- LuAG (LuAG): r2SCAN volume 10.6 Å³ per atom
- CoRh4Cd2SiB2 [P4/mbm, No. 127]: r2SCAN volume 12.4 Å³ per atom
- Ni7Pd2B8 [C2/m, No. 12]: r2SCAN volume 8.6 Å³ per atom
- Hf3Zr2N4 [C2/m, No. 12]: r2SCAN volume 13.1 Å³ per atom
- Ca2PtTiO6 [P21/c]: r2SCAN+rVV10 volume 11.2 Å³ per atom
- W6PoSe6S5 [P31m]: r2SCAN+D4 volume 20.4 Å³ per atom
- Ba10(AsO4)6(O2) [P-3, No. 147]: r2SCAN volume 17.5 Å³ per atom
- B3ON2F [Pnma, No. 62]: r2SCAN+D4 volume 9.6 Å³ per atom